Calculated properties

Compound	System	Functional	Remark	Result
polar orthorhombic (Pca21) HfO$_2$ with Ba on 6.25% of the cation sites and Mo on 6.25% of the cation sites	zero stress, single Hf$_{28}$Ba$_2$Mo$_2$O$_{64}$ SQS, homogeneous polarization switching via Pbcm, O ions crossing the cation planes	r2SCAN meta-GGA	not checked against measurements	total energy change on polarization reversal with the dopant configuration frozen 0.1 meV per formula unit; P$_s$ along c (ΔP/2) 85.2 μC/cm2
Zn and Mo co-doped wurtzite GaN (37.5% and 12.5% of cation sites, respectively)	stress-free, one Ga$_{24}$Zn$_{18}$Mo$_6$N$_{48}$ SQS, homogeneous ferroelectric reversal along the path through the layered-hexagonal nonpolar reference	r2SCAN+rVV10	not checked against measurements; a structure wasn't relaxed in its final electronic state; a structure has almost no gap, so the k-mesh may be too coarse; an electronic state is unsure	total energy change on polarization reversal with the dopant configuration frozen 12.0 meV per formula unit
Pca2_1 HfO$_2$:Sr with 3.12% Sr on the cation sublattice and 1.56% compensating plus 1.56% uncompensated V_O on the O sublattice	stress-free boundary conditions, one quasirandom Hf$_{31}$SrO$_{62}$ simulation cell, whole-cell polarization switching that swaps polar and spacer layers	r2SCAN meta-GGA	not checked against measurements	total energy change on polarization reversal with the dopant configuration frozen 24.9 meV per formula unit; P$_s$ along c (ΔP/2) 47.8 μC/cm2